Calculated properties

With r2SCAN, we obtain for orthorhombic KBeF3 (Pnma, #62) an electronic dielectric constant of 1.84.
Calculations on rhombohedral K4P3H7 (R3, #146) with r2SCAN yield an electronic dielectric constant of 2.88, a min. optical phonon freq. (Γ point) of 40 cm-1, a maximum zone-center phonon frequency with LO-TO splitting of 2323 cm-1 and a mean polar phonon frequency of 109 cm-1.
Calculations on rhombohedral Pb2MgTeO6 (R3, #146) with r2SCAN yield an electronic dielectric constant of 5.01, a min. optical phonon freq. (Γ point) of 43 cm-1 and a maximum zone-center phonon frequency with LO-TO splitting of 747 cm-1.
With r2SCAN, we obtain for orthorhombic ZrCl4 (Cmmm, #65) an electronic dielectric constant of 3.43.
Calculations on cubic KTl2AlF6 (Fm-3m, #225) with r2SCAN yield an electronic dielectric constant of 2.72, a min. optical phonon freq. (Γ point) of -47 cm-1 and a maximum zone-center phonon frequency with LO-TO splitting of 629 cm-1.
With r2SCAN, we obtain for tetragonal RaHfS3 (I4/mcm, #140) an electronic dielectric constant of 7.71, a min. optical phonon freq. (Γ point) of 37 cm-1, a maximum zone-center phonon frequency with LO-TO splitting of 444 cm-1 and a mean polar phonon frequency of 82 cm-1.
With r2SCAN, we obtain for orthorhombic CsCdScSe3 (Cmcm, #63) an electronic dielectric constant of 5.61, a min. optical phonon freq. (Γ point) of 38 cm-1, a maximum zone-center phonon frequency with LO-TO splitting of 261 cm-1 and a mean polar phonon frequency of 74 cm-1.
With r2SCAN, we obtain for tetragonal BaSr2TiO5 (P4/mmm, #123) an electronic dielectric constant of 4.33, a min. optical phonon freq. (Γ point) of 72 cm-1, a maximum zone-center phonon frequency with LO-TO splitting of 682 cm-1 and a mean polar phonon frequency of 108 cm-1.
With r2SCAN, we obtain for orthorhombic KNaPdTe2 (Cmc21, #36) an electronic dielectric constant of 7.63, a min. optical phonon freq. (Γ point) of 30 cm-1 and a maximum zone-center phonon frequency with LO-TO splitting of 203 cm-1.
Calculations on monoclinic BiSbS3 (P21/m, #11) with r2SCAN yield an electronic dielectric constant of 10.08, a min. optical phonon freq. (Γ point) of 39 cm-1, a maximum zone-center phonon frequency with LO-TO splitting of 344 cm-1 and a mean polar phonon frequency of 55 cm-1.
Calculations on monoclinic Li2TiCl6 (C2/m, #12) with r2SCAN yield an electronic dielectric constant of 3.58.
With r2SCAN, we obtain for hexagonal KV3O6(SeO3)(TeO3) (P63, #173) an electronic dielectric constant of 4.39, a min. optical phonon freq. (Γ point) of 46 cm-1, a maximum zone-center phonon frequency with LO-TO splitting of 975 cm-1 and a mean polar phonon frequency of 126 cm-1.
With r2SCAN, we obtain for orthorhombic LiMgVO4 (Cmcm, #63) an electronic dielectric constant of 3.41, a min. optical phonon freq. (Γ point) of 116 cm-1 and a maximum zone-center phonon frequency with LO-TO splitting of 985 cm-1.
Calculations on monoclinic ordered BaHf0.875Ti0.125O3 (C2/m, #12) with r2SCAN yield an electronic dielectric constant of 4.51, a min. optical phonon freq. (Γ point) of 76 cm-1, a maximum zone-center phonon frequency with LO-TO splitting of 819 cm-1 and a mean polar phonon frequency of 131 cm-1.
Calculations on hexagonal NaBaCoH6 (P63mc, #186) with r2SCAN yield an electronic dielectric constant of 3.96, a min. optical phonon freq. (Γ point) of 59 cm-1 and a maximum zone-center phonon frequency with LO-TO splitting of 1840 cm-1.
With PBEsol, we obtain for TlAgTe (Pnma) an electronic dielectric constant of 20.83, a min. optical phonon freq. (Γ point) of 25 cm-1, a maximum zone-center phonon frequency with LO-TO splitting of 142 cm-1 and a mean polar phonon frequency of 50 cm-1.